Computed values

r2SCAN+rVV10 gives Zr(NEtMe)4 adsorbed on hydroxylated monoclinic ZrO2(-111), with 4.5 bridging OH per nm² (coverage 0.75 per nm², intact) (remark: a bond of the surface opens) a shortest adsorbate–surface N–Zr distance of 2.44 Å, a shortest adsorbate–surface Zr–O distance of 2.19 Å, a shortest H···N hydrogen-bond distance (surface O-H donor) of 1.98 Å, a largest Zr-N bond length change, adsorbed minus free molecule of 0.371 Å, a largest C-N bond length change, adsorbed minus free molecule of 0.053 Å and a largest C-H bond length change, adsorbed minus free molecule of -0.017 Å.